Simulation summary

| crystal | symmetry | case | theory | remark | result |
|---|---|---|---|---|---|
| Pt3Cu | #139 | - | HSE06 | doubtful: it includes the strain energy of another functional's geometry | formation energy -0.12 eV/atom |
| YPt3P | #99 | - | PET-MAD-S 1.6 (machine-learned potential) | - | elastic constant C44 61.85 GPa; Poisson's ratio (Hill average) 0.339; longitudinal speed of sound in a polycrystal 4.170 km/s; transverse speed of sound in a polycrystal 2.059 km/s; elastic Debye temperature 265.2 K |
| NiCo2GeSi2 | #99 | on the lattice of RuCo2GeSi2 | PBEsol | - | magnetic moment 0.04 μB/atom |
| ordered GaTe0.25S0.75 | #156 | -0.75% biaxial strain in the (0001) plane | r2SCAN+D3(BJ) | - | computed smallest direct gap 0.592 eV |
| RuIr | #156 | - | r2SCAN-L | doubtful: it includes the strain energy of another functional's geometry | formation energy 0.01 eV/atom |
| Ba4SiGeO8 | Pmn21 | - | PBEsol | without LO-TO splitting | highest zone-center phonon 889 cm-1 |
| SnSeS4 | #10 | - | optB88-vdW | - | lowest optical phonon at the zone centre (negative if imaginary) 48.51 cm⁻¹ |
| Na2LaBiTeS3 | #6 | -0.5% uniaxial strain along [001] | MACE-MPA-0+D3(BJ) (machine-learned potential) | - | volume 25.9 Å³/atom |
| Ta5Rh | P4/mmm | -2% biaxial strain in the (001) plane | r2SCAN+SOC | doubtful | energy relative to the unstrained cell 13.43 meV/atom |
| TaV2MoO6 | R3 | at 2.5 GPa | r2SCAN | doubtful | volume 10.9 Å³/atom |
| ordered Si0.5Ge0.5 | #187 | - | GFN1-xTB (tight binding) | - | energy relative to the zinc blende structure 6.90 meV/atom |
| AgN2Te | #2 | - | r2SCAN+D3(BJ) | - | volume 26.1 Å³/atom |
| SrMgLa2 | #25 | on the lattice of CaMgLa2 | r2SCAN | - | mean distance to the nearest neighbour 3.402 Å; mean distance from the Sr site to its 12 nearest neighbours 3.739 Å |
| Bi3S3O2 | #139 | -1.5% uniaxial strain along [100] | PET-OMAD-S+D3(BJ) (machine-learned potential) | - | lowest optical phonon at the zone centre (negative if imaginary) 10.39 cm⁻¹ |
| MgZnCd3Te5 | #1 | - | PBEsol | - | volume 32.6 Å³/atom |
| Cs2LiInCl6 | #164 | - | PBEsol | - | formation energy -1.74 eV/atom |
| MgZrPtAg | F-43m | - | HSE06 | - | density of states within about 0.2 eV of the Fermi level 0.570 states/eV per atom; mean Fermi velocity 5.059 10⁵ m/s; shear modulus (Hill average) 37.80 GPa; Young's modulus (Hill average) 103.2 GPa; elastic constant C11 161.3 GPa; elastic constant C12 111.3 GPa |
| Y3AgAuIn | I4/mmm | - | r2SCAN | - | formation energy -0.65 eV/atom |
| Ti4MoNi | #123 | - | vdW-DF3-opt2 | - | volume 15.1 Å³/atom |
| BaSrPt2Ge6 | Amm2 | -1% uniaxial strain along [001] | r2SCAN+SOC | - | volume 21.0 Å³/atom |
| Mo3Sb | Pm-3n | - | PBEsol | without LO-TO splitting | highest zone-center phonon 249 cm-1 |
| In7PAs6 | #160 | -1% uniaxial strain along [11-20] | r2SCAN | without LO-TO splitting | highest zone-center phonon 317 cm-1 |
| KB3S5 | P1 | -2.4% uniaxial strain along [010] | MACE-MPA-0 (machine-learned potential) | without LO-TO splitting | highest zone-center phonon 864 cm-1 |
| GdSiO | #12 | +2% uniaxial strain along [11-20], other dimensions held | r2SCANh | doubtful: the k-points may have missed a band edge, or a crossing of bands | computed band gap 1.22 eV |